- Zn2Br3Cl (Pmm2): HSE06 calculated energy gap 4.32 eV
- Ga2HfF6 (P-3m1): HSE06 calculated energy gap 2.55 eV
- BiScWO6 (P-31c): HSE06 calculated energy gap 2.50 eV
- ThReI (R-3m): HSE06 calculated energy gap 0.00 eV
- NaAc2TaS6 (R-3): HSE06 calculated energy gap 1.88 eV
- CsPdRu2O8 (C2/m): HSE06 calculated energy gap 1.12 eV
- TlCr2Te4 (R-3m): HSE06 calculated energy gap 0.00 eV
- Eu2Si (Pnma): r2SCAN calculated energy gap 0.00 eV
- BaPtF (R-3m): HSE06 calculated energy gap 0.79 eV
- ScNbC2 (P63/mmc): r2SCAN calculated energy gap 0.00 eV
- Mg2TaN3 (C2/c): GW (G0W0@r²SCAN) calculated energy gap 2.95 eV
- In3TeSe3 (R-3): HSE06 calculated energy gap 0.00 eV
- barium sulfate (BaSO4) (Cmcm): r2SCAN calculated energy gap 6.34 eV
- AgIrI4 (C2/m): HSE06 calculated energy gap 1.22 eV
- Cs2(AsF6)Cl (R-3m): HSE06 calculated energy gap 4.97 eV
- CsCr2ZrO8 (P-3m1): HSE06 calculated energy gap 0.16 eV